lizardite-1T (Mg₃H₄Si₂O₉), nanosheet, 1L nanosheet | HSE12 (remark: doubtful) | ionization potential 5.80 eV
LaVO4 in I41/a, (001) surface, 14.8 Å film | WC | ionization potential 6.61 eV
Ga2SSe2 in Cm, (010) surface, 9.4 Å film | DFT-HSE06 | ionization potential 6.37 eV
rhombohedral ThOHCl in R3̄m, nanosheet, 2-layer-thick film | HISS | ionization potential 9.31 eV
monoclinic TiVSn₂S₈ in P2/m, nanosheet, 2-layer-thick film | HSE06+D3(BJ) | ionization potential 6.90 eV
tetragonal CuSO₄ in P4̄2c, (101)-oriented surface, t_film = 3.9 Å | HSEsol (remark: doubtful: this k-mesh is coarse for a metal) | ionization potential 8.86 eV
InGaSe3 in C2/m, sheet, 1 layer | rVV10 | ionization potential 6.16 eV
AlAsSiS in P3m1, sheet, 2 layers | HSEsol (remark: doubtful) | ionization potential 6.26 eV
orthorhombic GaAl₂As₃ in Cmc2₁, (010)-oriented surface, t_film = 10.4 Å | HSEsol | ionization potential 5.68 eV
monoclinic K₄ThO₄ in C2/m, (010)-oriented surface, t_film = 5.6 Å | DFT-PBEsol | ionization potential 2.25 eV
monoclinic Sn₄PtS₉Se in Cm, nanosheet, 2-layer-thick film | DFT (LDA) (remark: doubtful) | ionization potential 6.63 eV
Ga2TeS, sheet | DFT-PBEsol | ionization potential 5.50 eV
orthorhombic TlIn₄I₅ in Immm, (100)-oriented surface, t_film = 4.8 Å | DFT-PBEsol | ionization potential 5.14 eV
In3Al2P4As in Imm2, (010) surface, 4.1 Å film | HISS | ionization potential 5.90 eV
orthorhombic ordered Sn₀.₅Ge₀.₂₅Si₀.₂₅O₂ in Imm2, (100)-oriented surface, t_film = 9.7 Å | MS-PBEl | ionization potential 7.24 eV
BaPb2C2O6F2 in R-3m, sheet, 3 layers | SCAN | ionization potential 5.51 eV